Calculated properties

r²SCAN+rVV10 gives triclinic S8SrTa4 (space group P-1) an elastic stiffness C45 of 0.0 GPa, an elastic stiffness C46 of -1.5 GPa and an elastic stiffness C56 of 0.0 GPa.
r2SCAN meta-GGA predicts that cubic Co4HfRu (space group F-43m) has an intraband plasma frequency of 3.25 eV, a square root of the mean-square Fermi velocity of 2.26 ×10⁵ m/s, an interconnect figure of merit ρλ of 13.3 ×10⁻¹⁶ Ω m² and a spin polarization P of the electric current of 45 %.